Calculated properties

Formula  Space group  Case  Functional  Remark  ²⁹Si Fermi contact term [MHz]  ²⁹Si anisotropic hyperfine parameter b (with A∥ = a + 2b) [MHz]
diamond cubic Si  Fd-3m  Pt on Si's site next to Te on Si's site, charge +1, spin 1/2, about Cs symmetry, nucleus: Si with 1 Pt at 2.32 Å and 3 Si at 2.33 to 2.41 Å, 2.32 Å from the atom with the most spin, mean of 2 alike  HSE  the isotropic part lacks core polarization  -20.9  -5.97
4H-silicon carbide  No. 186  Be–Ti complex (Be_{Si}–Ti_{Si}), 4H polytype, charge -1, spin 1/2, on the hexagonal site of Si and the quasi-cubic site of Si, about C1 symmetry, nucleus: Si with 4 C at 1.86 to 1.90 Å, 1.86 Å from the atom with the most spin, the highest in isotropic coupling's size of 3 such  DD-PBE0 on HSE06 geometries  the isotropic part lacks core polarization  24.3  -0.88
aluminum nitride  -  Ge–Si complex (Ge_{Al}–Si_{Al}), charge -1, spin 1/2, about Cs symmetry, nucleus: Si with 4 N at 1.68 to 1.81 Å, part of the defect, 3.47 Å from the atom with the most spin  r2SCAN on HSE06 geometries  this charge is never the stable one; the isotropic part lacks core polarization  0.11  -1.31
sinoite (disilicon dinitride oxide)  -  Cr at the Si position, charge -1, spin 3/2, about C1 symmetry, nucleus: Si with 1 O at 1.62 Å and 3 N at 1.66 to 1.74 Å, 3.02 Å from the atom with the most spin  PBEsol on HSE06 geometries  the isotropic part lacks core polarization  -9.04  -0.60
zincblende SiGe  No. 216  Ga–Ga complex (Ga_{Si}–Ga_{Si}), an ordered alloy, charge -1, spin 1/2, about C2v symmetry, nucleus: Si with 4 Ge at 2.40 Å, 6.05 Å from the atom with the most spin, mean of 2 alike  DD-PBE0 on HSE06 geometries  the cell is far too small for this state; the isotropic part lacks core polarization  -3.87  -3.09
β-Ga2O3  C2/m  C on O's site next to Si on Ga's site, charge 0, spin 1/2, on the Ga site with 4 O at a mean 1.84 Å and the O site with 3 Ga at a mean 1.87 Å, about C1 symmetry, nucleus: Si with 3 O at 1.67 to 1.68 Å and 1 C at 1.77 Å, part of the defect, 1.77 Å from the atom with the most spin  DD-PBE0 on HSE06 geometries  the isotropic part lacks core polarization  47.0  -2.36
β-Si3N4  P63/m  Al on Si's site next to Hf on Si's site, charge 0, spin 1/2, about Cs symmetry, nucleus: Si with 4 N at 1.69 to 1.76 Å, 3.63 Å from the atom with the most spin, mean of 2 alike  PBEsol on HSE06 geometries  the isotropic part lacks core polarization  3.55  -0.24
alpha-quartz SiO2  P3221  Zr on Si's site next to interstitial F, charge 0, spin 1/2, about C1 symmetry, nucleus: Si with 4 O at 1.60 to 1.67 Å, 1.67 Å from the atom with the most spin  HSE  the isotropic part lacks core polarization  20.9  -0.97
ferroelectric orthorhombic hafnia  -  Si–H complex (Si_{Hf}–H_{i}), charge 0, spin 1/2, about C1 symmetry, nucleus: Si with 3 O at 1.64 to 1.66 Å and 1 H at 1.88 Å, part of the defect and with the most spin  r2SCAN on HSE06 geometries  this charge is never the stable one; the electron may be partly the host's own; the isotropic part lacks core polarization  -1114  -55.7
zircon-type hafnium orthosilicate  -  La at the Hf position, charge +1, spin 1, about C1 symmetry, nucleus: Si with 4 O at 1.60 to 1.65 Å, 1.65 Å from the atom with the most spin, mean of 2 alike  DD-PBE0 on HSE06 geometries  the defect's images may have set the spin's place; the isotropic part lacks core polarization  12.7  -0.46
monoclinic zirconium dioxide  No. 14  Ca–Si complex (Ca_{Zr}–Si_{Zr}), charge -1, spin 1/2, about C1 symmetry, nucleus: Si with 4 O at 1.62 to 1.69 Å, part of the defect, 3.0 Å from the atom with the most spin  DD-PBE0 on HSE06 geometries  this charge is never the stable one; the isotropic part lacks core polarization  11.6  -0.42